Compound & Space group & Case & Functional & Result \\
\hline
hexagonal barium vanadium trisulfide & - & - & DFT-PBE & density of states within about 0.2 eV of the Fermi level 0.670 states/eV per atom; spin polarisation near the Fermi level 81.71 %; largest spin moment on one atom 0.781 μB \\
trigonal NbS$_3$SeW & P3m1 & biaxially strained by -1% in the (0001) plane & GFN1-xTB (tight binding) & density of states within about 0.2 eV of the Fermi level 0.738 states/eV per atom; energy relative to the unstrained cell 1.791 meV/atom; mean in-plane stress, positive in tension -1.771 GPa \\
rhombohedral CrN$_2$Nb & R$\bar{3}$m & P = 5 GPa & DFT-PBEsol & density of states within about 0.2 eV of the Fermi level 0.497 states/eV per atom; mean Fermi velocity 5.028 10⁵ m/s; spin polarisation near the Fermi level 0.52 %; largest spin moment on one atom 1.722 μB \\
monoclinic SeTa$_3$Te$_5$ & Cm & - & DFT-r2SCAN & density of states within about 0.2 eV of the Fermi level 0.471 states/eV per atom \\
rhombohedral ordered Ta$_{0.5}$Nb$_{0.5}$C & R$\bar{3}$m & +3% uniaxial deformation along [11$\bar{2}$0] & DFT-r2SCAN & density of states within about 0.2 eV of the Fermi level 0.333 states/eV per atom; mean Fermi velocity 7.627 10⁵ m/s \\
platinum (Pt) & - & P = 8 GPa & rev-vdW-DF2 & density of states within about 0.2 eV of the Fermi level 1.782 states/eV per atom; mean Fermi velocity 4.302 10⁵ m/s \\
hexagonal S$_4$SbV & P$\bar{6}$m2 & - & DFT-r2SCAN & density of states within about 0.2 eV of the Fermi level 0.299 states/eV per atom; spin polarisation near the Fermi level 19.16 %; largest spin moment on one atom 1.085 μB \\
CsRb & P4/mmm & +2% biaxial strain in the (100) plane & DFT (LDA) & density of states within about 0.2 eV of the Fermi level 1.003 states/eV per atom; mean Fermi velocity 4.589 10⁵ m/s; energy relative to the unstrained cell 1.311 meV/atom; mean in-plane stress, positive in tension 0.113 GPa \\
hexagonal vanadium diarsenide (VAs$_2$) & P6$_2$22 & at the lattice parameters of VSi$_2$ & revTPSS & density of states within about 0.2 eV of the Fermi level 0.591 states/eV per atom \\
monoclinic Ge$_2$NbReSi$_2$ & Cm & biaxially strained by -1% in the (001) plane & DFT-PBEsol & density of states within about 0.2 eV of the Fermi level 0.236 states/eV per atom; energy relative to the unstrained cell 4.005 meV/atom; mean in-plane stress, positive in tension -4.380 GPa \\
tetragonal AgW$_4$ & I4/mmm & - & DFT-PBE & density of states within about 0.2 eV of the Fermi level 0.917 states/eV per atom; Drude plasma energy (mean over directions) 3.852 eV; Drude plasma energy (in the basal plane) 3.665 eV; Drude plasma energy (along c) 4.202 eV; resistivity times mean free path, ρλ (mean over directions) 11.59 10⁻¹⁶ Ω m²; resistivity times mean free path, ρλ (in the basal plane) 12.28 10⁻¹⁶ Ω m² \\
rhombohedral AuInSeTe & R3m & +1.6% uniaxial deformation along [0001] & DFT-PBE & density of states within about 0.2 eV of the Fermi level 0.221 states/eV per atom; mean Fermi velocity 4.262 10⁵ m/s \\
theta-tantalum(III) nitride & - & - & revTPSS & density of states within about 0.2 eV of the Fermi level 0.033 states/eV per atom \\
orthorhombic CoIrRuW & Pmmm & - & DFT-r2SCAN & density of states within about 0.2 eV of the Fermi level 0.443 states/eV per atom; mean Fermi velocity 5.166 10⁵ m/s \\
tetragonal Cd$_7$Pb & P4/mmm & - & DFT-PBEsol & density of states within about 0.2 eV of the Fermi level 0.372 states/eV per atom \\
WReS$_{4}$ & - & ultrathin sheet & DFT-PBE & density of states within about 0.2 eV of the Fermi level 0.540 states/eV per atom \\